DFT results

Calculations on the reaction Na-O + H2O → Na-OH + H-O of one molecule with one Na-O bond in Na2Si2O5 with an amorphous structure (lowest found in a search over such bonds) with r2SCAN on r2SCAN+rVV10 geometries (remark: barely checked against measurements; a learned potential made the glass; probably about 0.2 eV too low, to judge by coupled cluster on molecules; the search is unsure in glasses with a metal; not counting bonds whose product is barely a minimum; includes a lasting rearrangement of the glass) yield an energy of the activated complex relative to the free gas and the bare glass of -0.54 eV.